DFT results

Calculations on tetragonal Ti<sub>3</sub>VCo<sub>4</sub> (space group P4/mmm, tetragonal) with MACE-MPA-0 (machine-learned potential) yield a shear modulus (Hill average) of 31.19 GPa, a Young's modulus (Hill average) of 87.96 GPa, an elastic constant C11 of 181.8 GPa, an elastic constant C12 of 166.4 GPa, an elastic constant C13 of 149.9 GPa and an elastic constant C33 of 178.1 GPa. Calculations on orthorhombic Be<sub>2</sub>Zn<sub>2</sub>STe<sub>3</sub> (space group Pmm2, orthorhombic) (under 2 GPa) with DFT-PBEsol yield a hole mass (harmonic mean over directions) of 0.283 m_e and a median energy of the optical transitions of 5.060 eV. With DFT-PBEsol, we obtain for cubic HfAlIr<sub>2</sub> (space group Fm-3m, cubic) a density of states within about 0.2 eV of the Fermi level of 0.895 states/eV per atom and a mean Fermi velocity of 3.255 10⁵ m/s. Calculations on orthorhombic Ni<sub>2</sub>In (space group Pnma, orthorhombic) (uniaxially strained by +0.5% along [001]) with DFT-PBEsol yield a density of states within about 0.4 eV of the Fermi level of 0.773 states/eV per atom, an energy relative to the unstrained cell of 0.164 meV/atom and a uniaxial stress, positive in tension of 0.777 GPa.